crystal  symmetry  system  method  V/N [Å^3/atom]
CuAuHgSiSe4  I-4  -  r2SCAN+D3(BJ)  23.7
Sc2AlN3  C2/m  -  r2SCAN meta-GGA  10.4
In3GaN3Sb  Pmm2  -  DFT (PBEsol)  17.6
ZrTi3S8  R-3m  at 3 GPa  r2SCAN meta-GGA  19.7